Calculated properties

- orthorhombic CaGaB3O7 (space group #67): DD-r2SCANH with spin-orbit coupling calculated band gap 8.5 eV